Calculated properties

Task: estimate the HSE06 result for a pair made of a substitutional Mg impurity at the Al site and a substitutional N impurity at the O site in theta-aluminium oxide (remark: Mg_Al–N_O(+3) has rearranged away from the named sites; the host may rearrange around Mg_Al–N_O(+3)).
Answer: Eb (p-type limit, EF = Ev, positive = bound) 1.22 eV

Task: estimate the r2SCAN result for a pair made of a substitutional Ca impurity at the Al site and a N monovacancy in wurtzite aluminium nitride.
Answer: Eb (Ca(Al)^{0} + V(N)^{+2} -> (Ca(Al)-V(N))^{+2}, positive = bound) 2.83 eV, Eb (Ca(Al)^{0} + V(N)^{+1} -> (Ca(Al)-V(N))^{+1}, positive = bound) 2.35 eV, Eb (Ca(Al)^{-1} + V(N)^{+1} -> (Ca(Al)-V(N))^{0}, positive = bound) 1.68 eV, Eb (Ca(Al)^{-1} + V(N)^{0} -> (Ca(Al)-V(N))^{-1}, positive = bound) 1.28 eV and Eb (Ca(Al)^{-1} + V(N)^{-1} -> (Ca(Al)-V(N))^{-2}, positive = bound) 0.84 eV

Task: estimate the HSE06 result for a pair made of a substitutional C impurity at the Si site and a substitutional Sb impurity at the Si site in zinc blende SiGe (F-43m) (atomically ordered alloy) (remark: C_Si–Sb_Si(+1) can rearrange into a lower defect; C_Si(0) can rearrange into a lower defect).
Answer: Eb (C(Si)^{0} + Sb(Si)^{+1} -> (C(Si)-Sb(Si))^{+1}, positive = bound) 0.08 eV

Task: estimate the PBE0 result for a pair made of a substitutional B impurity at the Si site and a substitutional Zr impurity at the Si site in alpha-quartz silicon dioxide.
Answer: Eb (B(Si)^{0} + Zr(Si)^{0} -> (B(Si)-Zr(Si))^{0}, positive = bound) 0.47 eV and Eb (B(Si)^{-1} + Zr(Si)^{0} -> (B(Si)-Zr(Si))^{-1}, positive = bound) 0.31 eV

Q: What does PBE0 give for a pair made of a substitutional Sc impurity at the Zr site and a substitutional Si impurity at the Zr site in monoclinic zirconium oxide (P21/c) (remark: the host may rearrange around Sc_Zr–Si_Zr(+1))?
A: The Eb (Sc(Zr)^{0} + Si(Zr)^{+1} -> (Sc(Zr)-Si(Zr))^{+1}, positive = bound) is 0.30 eV.

Q: What does r2SCAN give for Mg on Hf's site next to Nb on Hf's site in monoclinic HfO2 (P21/c) (remark: the host may rearrange around Mg_Hf–Nb_Hf(+1))?
A: The Eb (Mg(Hf)^{0} + Nb(Hf)^{+1} -> (Mg(Hf)-Nb(Hf))^{+1}, positive = bound) is 0.23 eV.

Q: What does HSE06 give for a pair made of a substitutional Y impurity at the Zr site and a substitutional Y impurity at the Zr site in HfZrO4 (hafnium zirconate) (Pc) (atomically ordered alloy)?
A: The Eb (Y(Zr)^{0} + Y(Zr)^{0} -> (Y(Zr)-Y(Zr))^{0}, positive = bound) is 0.74 eV and the Eb (Y(Zr)^{-1} + Y(Zr)^{-1} -> (Y(Zr)-Y(Zr))^{-2}, positive = bound) is -0.17 eV.

Task: estimate the HSE06 result for a pair made of a substitutional Ca impurity at the Ga site and a Ga monovacancy in β-gallia (remark: Ca_Ga–v_Ga(0) can rearrange into a lower defect; Ca_Ga–v_Ga can rearrange into a lower defect; v_Ga(+1) can rearrange into a lower defect; the host may rearrange around v_Ga(+1); v_Ga can rearrange into a lower defect).
Answer: Eb (Ca(Ga)^{-1} + V(Ga)^{+1} -> (Ca(Ga)-V(Ga))^{0}, positive = bound) 1.26 eV

Task: estimate the r2SCAN result for a pair made of a substitutional B impurity at the Si site and a substitutional Ti impurity at the Hf site in zircon-type hafnium orthosilicate.
Answer: Eb (B(Si)^{0} + Ti(Hf)^{0} -> (B(Si)-Ti(Hf))^{0}, positive = bound) 0.05 eV, Eb (B(Si)^{-1} + Ti(Hf)^{0} -> (B(Si)-Ti(Hf))^{-1}, positive = bound) 0.15 eV, Eb (B(Si)^{-1} + Ti(Hf)^{-1} -> (B(Si)-Ti(Hf))^{-2}, positive = bound) -0.32 eV and Eb (B(Si)^{-1} + Ti(Hf)^{-2} -> (B(Si)-Ti(Hf))^{-3}, positive = bound) -0.42 eV

Q: What does PBE0 give for a pair made of a substitutional F impurity at the O site and a substitutional Mg impurity at the Zn site in InGaZnO4 (indium gallium zinc oxide) (P2/m) (atomically ordered alloy)?
A: The Eb (F(O)^{+1} + Mg(Zn)^{0} -> (F(O)-Mg(Zn))^{+1}, positive = bound) is 0.08 eV.

Task: estimate the r2SCAN result for a pair made of a substitutional Ge impurity at the Ga site and a substitutional S impurity at the N site in wurtzite gallium(III) nitride (P63mc).
Answer: Eb (Ge(Ga)^{+1} + S(N)^{+1} -> (Ge(Ga)-S(N))^{+2}, positive = bound) -0.74 eV

Task: estimate the HSE06 result for a pair made of a substitutional P impurity at the Si site and interstitial O in β-trisilicon tetranitride (P63/m).
Answer: Eb (P(Si)^{+1} + O(i)^{0} -> (P(Si)-O(i))^{+1}, positive = bound) -0.05 eV and Eb (P(Si)^{+1} + O(i)^{-1} -> (P(Si)-O(i))^{0}, positive = bound) 1.13 eV